Simulation summary

When Nb$_{3}$AsTe$_{3}$ (P6$_{3}$/m, hexagonal) (r2SCAN structure) is calculated with LAK + Boltzmann transport with a constant mean free path (remark: not checked against measurements), the transverse orbital magnetoresistance Δρ/ρ (averaged over three axes, with field times mean free path at 100 T nm) is 4.0 %, the transverse orbital magnetoresistance Δρ/ρ (averaged over three axes, with field times mean free path at 1000 T nm) is 110 %, the longitudinal orbital magnetoresistance Δρ/ρ (averaged over three axes, with field times mean free path at 100 T nm) is 1.9 % and the longitudinal orbital magnetoresistance Δρ/ρ (averaged over three axes, with field times mean free path at 1000 T nm) is 37 %.
When a free-standing (10-10) film of 8 cation layers cut from wurtzite (P63mc) GaN (bare) is calculated with one-shot HSE06 on r2SCAN+rVV10 orbitals and geometries (remark: not checked against measurements), the surface energy (mean of both faces) is 1.79 J/m2 and the energy relative to the bulk wurtzite (P63mc) phase is 230.9 meV per cation.
We ran r2SCAN+rVV10 on the 10-cation-layer rutile (P42/mnm) SnO$_{2}$(101) slab in vacuum (bare) (remark: not checked against measurements) and found that its effective coordination number in cation layer 1 (counted from the surface, mean of both faces) is 4.8, its effective coordination number in cation layer 2 (counted from the surface, mean of both faces) is 6.0, its effective coordination number in cation layer 3 (counted from the surface, mean of both faces) is 6.0, its effective coordination number in cation layer 4 (counted from the surface, mean of both faces) is 6.0 and its effective coordination number in cation layer 5 (counted from the surface, mean of both faces) is 6.0.
We ran r2SCAN+rVV10 on a vacuum-separated HfO$_{2}$ (101) slab containing 8 cation planes and constructed from the non-centrosymmetric orthorhombic structure (space group Pca2_1) (polar axis c, with 1 × (O replaced by N on the positive face and O replaced by F on the negative face) per 36 Å² cell) (remark: not checked against measurements) and found that its polar displacement in the film's middle as a share of the bulk's (along the bulk's direction) is 98 %, its polar displacement of the cations relative to the anions in the film's middle (in-plane magnitude) is 0.185 Å and its polar displacement of the cations relative to the anions in the film's middle (toward the positive face) is 0.212 Å.
When the reaction Hf(CO)* + CO(g) → Hf(CO)2* at a top Hf atom (originally bonded to already come out onto the surface, 6.3 Å from its site, and has 6 F) on surface-fluorinated monoclinic HfO$_{2}$($\bar{1}$11) (F coverage: 18.3 atoms/nm²) (in a rebuilt form of the surface, 1.31 nm² cell) is calculated with r2SCAN+rVV10 (remark: not checked against measurements; a state may be metastable; the surface has many rebuilt forms, and lower ones may exist; the surface is metastable, as it has a lower form), the reaction energy of the ligand's uptake is -0.53 eV.
When SiO$_{2}$ (P3$_{1}$21, trigonal) (α-quartz structure, in tension along [2-1-13], other stresses relaxed) is calculated with RPBE (remark: the indices depend on the axes' setting, which may be turned 180° about c from the usual one), the true tensile stress (at 1% tensile strain) is 1.00 GPa, the true tensile stress (at 1.75% tensile strain) is 1.63 GPa, the true tensile stress (at 2.1% tensile strain) is 1.96 GPa, the true tensile stress (at 2.5% tensile strain) is 2.34 GPa, the true tensile stress (at 2.8% tensile strain) is 2.83 GPa and the true tensile stress (at 3.1% tensile strain) is 3.30 GPa.
We ran CCSD(T)//ωB97X-D3(BJ) on the gas-phase dissociative electron attachment e⁻ + ZnH(NEt2) → Zn(NEt2) + H⁻ (remark: not checked against measurements) and found that its thermochemical threshold energy at 0 K is 2.81 eV.
When a Zn atom (neighbours O at 1.89, 1.93 and 2.14 Å; H at 1.67 Å; nearest metal Zn at 2.80 Å; 1.67 Å from the defect) at an O vacancy holding one H (charge -1; as H on metal; the missing O was bonded to 1 In and 2 Zn; nearest metals Zn at 1.2 Å, In at 1.9 Å, Zn at 2.1 Å, Ga at 3.1 Å and Zn at 3.7 Å) in amorphous InGaZnO4 of low density (5.53 g/cm³) is calculated with DFT (r2SCAN) (remark: such values missed their lab check; a learned potential made the glass; metals trap two of the electrons, and in HSE06 such forms are almost never as stable as charge +1; includes a lasting rearrangement of the glass), the quadrupole coupling C_Q of ⁶⁷Zn is 22.6 MHz and the field-gradient asymmetry η is 0.38.
When a sodium-for-aluminum substitution ($\mathrm{Na_{Al}}$) in AlNi (Pm$\bar{3}$m, cubic) is calculated with PBEsol on r2SCAN geometries (remark: not checked against measurements), the solution energy (against bulk Na and bulk Al) is 3.04 eV.
We ran transition-state theory on r2SCAN+rVV10 on a single Mo atom adsorbed on a pseudomorphic Ag bilayer on W(110) (remark: not checked against measurements; a lower site may have been missed; the added element's arrangement is assumed; the prefactor is assumed, and may be tenfold off) and found that its rate per path of exchange with a surface atom (25 °C) is 0.012 s⁻¹, its rate per path of exchange with a surface atom (100 °C) is 8.7 s⁻¹, its rate per path of exchange with a surface atom (250 °C) is 16000 s⁻¹ and its rate per path of exchange with a surface atom (400 °C) is 1e+06 s⁻¹.
We ran DFT (r2SCAN) on the nitrogen-on-oxygen substitutional defect in Ga$_{2}$O$_{3}$ (amorphous) (at an O site originally bonded to Ga at 1.86 Å, Ga at 1.86 Å, Ga at 1.91 Å) (remark: a learned potential made the glass; not checked against measurements, and a related check on crystals missed; a single hole may be bound too weakly; one site in one model) and found that its transition level below conduction band (0/-1) is 1.46 eV and its transition level above valence band (0/-1) is 1.04 eV.
We ran r2SCAN+rVV10 on (111)-oriented polar orthorhombic Hf$_{0.5}$Zr$_{0.5}$O$_{2}$ (space group Pca2_1) between short-circuited (0001)-oriented ruthenium electrodes (6 cation planes thick, ordered alloy, hcp Ru strained to fit the film, abrupt single-domain model, polarization counted from cubic fluorite, with W in place of all the outermost cations and 1 O added for each outermost cation at its top interface, polarized away from the top interface, at the interface that the polarization points toward) (remark: not checked against measurements; the film became distorted at an interface) and found that its areal density of contacts from the film's Hf to the electrode's Ru is 13.3 per nm², its shortest length of contacts from the film's Hf to the electrode's Ru is 3.00 Å and its mean length of contacts from the film's Hf to the electrode's Ru is 3.30 Å.
We ran ωB97M-V//ωB97X-D3(BJ) on the gas-phase dissociation W(NtBu)(NMe2) → W(NMe2) + NtBu (remark: not checked against measurements; a ground state's spin is unsure) and found that its bond dissociation energy at 0 K is 5.11 eV.
We ran ωB97M-V//ωB97X-D3(BJ) on gaseous NiH2⁺ (rearranged, cation of: nickel dihydride) and found that its ground-state spin multiplicity is 2.
When the reaction Ge-H* + SiMe3(NMe2) → Ge-NMe2* + SiHMe3 (ligand's swap with surface hydrogen) on Ge(100)-(2×1):H, one H per surface dimer atom (1.28 nm² cell) is calculated with r2SCAN+rVV10, the Ge-N distance at the transition state (a bond that the reaction forms) is 2.07 Å, the Si-H distance at the transition state (a bond that the reaction forms) is 1.74 Å, the Ge-H distance at the transition state (a bond that the reaction breaks) is 1.83 Å, the Si-N distance at the transition state (a bond that the reaction breaks) is 1.99 Å and the lower bound on the transition state's imaginary frequency is 92 cm-1.
We ran optB88-vdW//rev-vdW-DF2 on CNC(CH2)NC* → CH2CNC* + CN* on Ru(0001) precovered with 3.9 N atoms/nm² (1.02 nm² cell) (remark: the same calculation in rev-vdW-DF2 missed its lab check on clean surfaces' barriers; the layer rearranges into a higher form than its reference, and a lower one may exist; the search may have missed a lower arrangement of the layer) and found that its activation barrier from the adsorbed reactant is 1.09 eV, its reverse activation barrier from the separately adsorbed products is 0.91 eV and its energy of the transition state less that on the clean surface, both relative to the gas is 1.16 eV.
We ran rev-vdW-DF2 on Al(EtCp)(CH3)2 adsorbed on Al-terminated RuAl(100) and found that its shortest bond from adsorbate Al to surface Al is 2.50 Å, its shortest bond from adsorbate Al to surface Ru is 2.70 Å, its shortest bond from adsorbate C to surface Al is 2.10 Å, its longest Al-C bond length within the adsorbate is 2.37 Å and its longest C-C bond length within the adsorbate is 1.59 Å.
We ran r2SCAN+rVV10 on polar orthorhombic (Pca21) ZrO2 with Y on 6.25% of the cation sites and Ta on 6.25% of the cation sites (clamped to the polar phase's (001) plane at -2% biaxial strain, in its own lowest orientation, one quasi-random Zr28Y2Ta2O64 cell) and found that its effective coordination number of Y is 6.8, its mean bond length of Y is 2.260 Å, its effective coordination number of Zr is 6.7, its mean bond length of Zr is 2.145 Å, its effective coordination number of Ta is 6.5 and its mean bond length of Ta is 2.044 Å.
We ran TASK on the arsenic dangling bond (backed by two gallium atoms and one indium atom) with added hydrogen near the interface of In$_{0.5}$Ga$_{0.5}$As(110) with Al$_{2}$O$_{3}$ (0.6 Å into the In0.5Ga0.5As from interface 1, the upper (110) face of In0.5Ga0.5As against Al2O3) (remark: one site in one model; one charge is only metastable; a lower structure may be missing; the same calculation in HSE06 missed its lab check) and found that its transition level above valence band of In0.5Ga0.5As (+1/0) is -0.29 eV.
When HF-covered MgO(100) (5.7 HF/nm², initially bare) (1.41 nm² cell) is calculated with r2SCAN+rVV10 (remark: a rebuilt layer, which a real surface needn't reach; from a provisional projection), the mean ICOHP of the intact back bonds to O before the modification (surface Mg bonded to 1 F of the added atoms) is -1.40 eV and the mean ICOHP of the intact back bonds to O after the modification (surface Mg bonded to 1 F of the added atoms) is -1.42 eV.
When Cl atom elimination from ScCl$_{3}$ upon gas-phase electron capture to leave the ScCl$_{2}$⁻ anion is calculated with CCSD(T)//ωB97X-D3(BJ) (remark: not checked against measurements; spin-contaminated), the thermochemical threshold energy at 0 K is 3.70 eV.
When an isolated pair of neutral Y atoms (lowest electronic state found, spin-unrestricted) is calculated with scalar-relativistic r2SCAN, the net number of unpaired spins (1.3 Å apart) is 4, the net number of unpaired spins (1.4 Å apart) is 4, the net number of unpaired spins (1.5 Å apart) is 4, the net number of unpaired spins (1.6 Å apart) is 4, the net number of unpaired spins (1.8 Å apart) is 4 and the net number of unpaired spins (2 Å apart) is 0.00.
We ran optB88-vdW//r2SCAN+rVV10 on methoxo(methyl)bis(methylcyclopentadienyl)hafnium adsorbed on amorphous Ta$_{2}$O$_{5}$ with 4.7 OH/nm² (1.27 nm² cell) (remark: not checked against measurements; one patch of a glass that a learned potential made; the adsorbed molecule has a nearly broken bond; the slab has a lower form) and found that its molecular adsorption energy (negative if bound) is -2.05 eV.
When a top Zn atom (originally bonded to 4 Cl) carrying 1 NMe2 (the surface has 1 Cl fewer) on delta-ZnCl$_{2}$ (100) (1.82 nm² cell) is calculated with r2SCAN+rVV10, the Bader charge of the Zn atom is 1.18 e, the total Bader charge of the ligands is -0.43 e, the outward displacement of the Zn atom is 0.00 Å, the length of the Zn atom's shortest bond to the surface is 2.28 Å and the number of the Zn atom's remaining bonds to the surface is 3.
We ran LC-ωPBE-D3(BJ)/SMD//B3LYP-D4 with no outer waters on the aqueous conversion of [WO2(C2H4NO2)(OH)(H2O)] (distorted octahedral, singlet, ligand bound by 1 amine N and 1 carboxyl O) to [WO2(C2H5NO2)(OH)2(H2O)] (octahedral, singlet, ligand bound by 1 carboxyl O, protonated at amine N) (balanced by liquid water; ligand, in any protonation state: glycinate) (remark: not checked against measurements) and found that its standard Gibbs energy change at 25 °C is 6.2 kJ/mol.
We ran RPBE//r2SCAN+rVV10 on the reaction HCl(g) → Cl(surface) + 1/2 H2(g) on rearranged form of bare C54-TiSi2(001), after adsorbing 15.3 Cl per nm² (1.57 nm² cell) (remark: not checked against measurements; a rebuilt layer, which a real surface needn't reach) and found that its mean reaction energy (from zero up to this coverage) is -0.70 eV.
We ran DFT (r2SCAN) on the antiphase domain boundary on (110) in AlRh (Pm$\bar{3}$m, cubic) (with a shift of 1/2[1-11], after sliding sideways from the ideal structure, under 2% compressive biaxial strain in the plane) (remark: rough) and found that its expansion normal to the fault is 0.19 Å.
When wurtzite-type GaN with beryllium substituted on 8.33% and germanium on 8.33% of the cation sites (stress-free, one quasi-random Ga40Be4Ge4N48 cell) is calculated with r2SCAN+rVV10 (remark: not checked against measurements), the static permittivity perpendicular to c (at fixed strain) is 9.75 and the static permittivity along c (at fixed strain) is 10.92.
We ran rev-vdW-DF2 on r2SCAN+rVV10 geometries on one H2 molecule in non-crystalline Al$_{3}$O$_{3}$N (at one cell's bottleneck, in a ring of 5 Al, 1 N and 4 O atoms, centred 1.87 Å from the nearest atom of the undisturbed glass, closest contact H to O 2.02 Å) (remark: not checked against measurements; a learned potential made the glass; bonds of the glass change; for the intact gas, which may also react with the glass) and found that its barrier to permeation (highest point of the easiest path through the glass, relative to the free gas) is 1.70 eV and its barrier to diffusion (highest point of the easiest path through the glass, relative to the lowest site) is 1.05 eV.
We ran rev-vdW-DF2 on the reaction C6H6* → CHCHCHCHCHCH* on Co(0001) (remark: this method missed its lab check) and found that its activation barrier from the adsorbed reactant is 0.94 eV and its energy of the transition state relative to the gas-phase reactant is -0.69 eV.
When the P21/c monoclinic phase of ZrO$_{2}$ with Ga dopants on 3.12% of cation sites and Nb co-dopants on 3.12% (stress-free, one quasi-random Zr30GaNbO64 cell) is calculated with r2SCAN+rVV10, the effective coordination number of Ga is 5.7, the mean bond length of Ga is 2.024 Å, the effective coordination number of Zr is 6.7, the mean bond length of Zr is 2.139 Å, the effective coordination number of Nb is 6.4 and the mean bond length of Nb is 2.038 Å.
We ran rev-vdW-DF2//r2SCAN+rVV10 on TiN(111), with a full layer of O in the places of the next N, after adsorbing 3.2 Cl per nm² (0.93 nm² cell) (remark: a rebuilt layer, which a real surface needn't reach) and found that its work function is 5.95 eV and its change in work function from the unmodified surface is 0.14 eV.